First-principles data

Formula  Symmetry  Case  Method  Remark  CBM depth below vacuum [eV]
InSbGeTe4  R3m  two-dimensional crystal, 2-layer stack  HSE06  doubtful  5.24
ordered CdS0.75Te0.25(0 1 0) surface  Cm  8.5 Å thick layer  HSE06  -  3.81
BaSr2Sc2O6(1 0 1) surface  I4/mmm  12.0 Å thick layer  HSE06  -  1.23
BeCd2ZnS4(11-20) surface  R3m  5.8 Å thick layer  PBEsol  -  3.87